| Formula | Symmetry | Case | Method | Remark | Energy of formation [eV] |
|---|---|---|---|---|---|
| trigonal W$_2$S$_3$Se | P-3m1, #164 | point defect V$_{\mathrm{Se}}$[0], supercell size: 36 atoms, reference: pure elements | PBE+D3(BJ) | - | 2.72 |
| Pd | - | point defect C$_{\mathrm{i}}$[0], supercell size: 27 atoms, reference: pure elements | PBEsol | - | 0.48 |
| trigonal MgZnO$_2$ | P3m1, #156 | point defect V$_{\mathrm{O}}$[0] (next to 1 Mg and 3 Zn), supercell size: 32 atoms, reference: pure elements | PBE | - | 4.28 |
| trigonal Cd$_2$MgS$_3$ | P3m1, #156 | point defect V$_{\mathrm{Mg}}$[0], supercell size: 24 atoms, reference: pure elements | LDA | - | 5.89 |
| trigonal CdHgTe$_2$ | P3m1, #156 | point defect V$_{\mathrm{Te}}$[0] (next to 1 Cd and 3 Hg), supercell size: 36 atoms, reference: pure elements | LDA | doubtful: it includes the strain energy of another functional's geometry | 2.75 |
| WMo3S4Se4 | P3m1 | neutral Mo vacancy (next to 6 Se), 36-atom cell, from the pure elements | LDA | doubtful: it includes the strain energy of another functional's geometry | 5.49 |
| monoclinic PdTa$_2$S$_3$Se$_3$ | Cm, #8 | point defect V$_{\mathrm{Ta}}$[0] (next to 4 S and 3 Se), supercell size: 27 atoms, reference: pure elements | LDA | doubtful: it includes the strain energy of another functional's geometry | 6.19 |
| tetragonal Ti$_8$N$_5$ | P-4m2, #115 | point defect V$_{\mathrm{N}}$[0] (site 3 of 4), 26-atom host supercell, Ti-rich regime | r2SCAN | - | 0.22 |